DFT results

Compound & Symmetry & Theory & Result \\
\hline
Y2MnFeO6 & P21/c & r²SCAN+U shifted to the HSE06 gap & calculated onset–gap separation (E_onset − E_gap) 0.39 eV; absorption threshold for vertical transitions at α = 10 μm⁻¹ 3.24 eV; direct-transition absorption coefficient α(589 nm) 0.00 per μm; theoretical maximum power conversion efficiency of a 0.5 μm thick solar cell from direct absorption 7.9 % \\
KIn₂Br₃ & I4/mmm, #139 & r²SCAN+rVV10 shifted to the HSE06 gap & calculated onset–gap separation (E_onset − E_gap) 0.01 eV; absorption threshold for vertical transitions at α = 10 μm⁻¹ 2.75 eV; direct-transition absorption coefficient α(589 nm) 0.00 per μm; theoretical maximum power conversion efficiency of a 0.5 μm thick solar cell from direct absorption 18.5 % \\
Na₂YTiS₄ & P2/m, #10 & r²SCAN shifted to the HSE06 gap & calculated onset–gap separation (E_onset − E_gap) 0.35 eV; absorption threshold for vertical transitions at α = 10 μm⁻¹ 2.06 eV; direct-transition absorption coefficient α(589 nm) 14 per μm; theoretical maximum power conversion efficiency of a 0.5 μm thick solar cell from direct absorption 14.9 % \\
Ba₂Mn₂TiSi₂O₉(PO₄) & P-1, #2 & r²SCAN+U shifted to the HSE06 gap & calculated onset–gap separation (E_onset − E_gap) 0.05 eV; absorption threshold for vertical transitions at α = 10 μm⁻¹ 1.97 eV; theoretical maximum power conversion efficiency of a 0.5 μm thick solar cell from direct absorption 27.3 % \\
Ba₃Sc₂Sb₄ & C2/m, #12 & r²SCAN+rVV10 shifted to the HSE06 gap & calculated onset–gap separation (E_onset − E_gap) 0.30 eV; absorption threshold for vertical transitions at α = 10 μm⁻¹ 1.47 eV; direct-transition absorption coefficient α(589 nm) 21 per μm; theoretical maximum power conversion efficiency of a 0.5 μm thick solar cell from direct absorption 6.8 % \\
PdInF₆ & P-1, #2 & r²SCAN shifted to the HSE06 gap & calculated onset–gap separation (E_onset − E_gap) 0.62 eV; absorption threshold for vertical transitions at α = 10 μm⁻¹ 3.40 eV; direct-transition absorption coefficient α(589 nm) 0.00 per μm; theoretical maximum power conversion efficiency of a 0.5 μm thick solar cell from direct absorption 4.1 % \\
Rb3Eu(BO3)2 & Pnnm & r²SCAN shifted to the HSE06 gap & calculated onset–gap separation (E_onset − E_gap) 0.03 eV; absorption threshold for vertical transitions at α = 10 μm⁻¹ 2.73 eV; direct-transition absorption coefficient α(589 nm) 0.00 per μm; theoretical maximum power conversion efficiency of a 0.5 μm thick solar cell from direct absorption 10.8 % \\
RbHgPuSe3 & Cmcm & r²SCAN+rVV10 shifted to the HSE06 gap & calculated onset–gap separation (E_onset − E_gap) 0.18 eV; absorption threshold for vertical transitions at α = 10 μm⁻¹ 2.21 eV; direct-transition absorption coefficient α(589 nm) 2.9 per μm; theoretical maximum power conversion efficiency of a 0.5 μm thick solar cell from direct absorption 23.9 % \\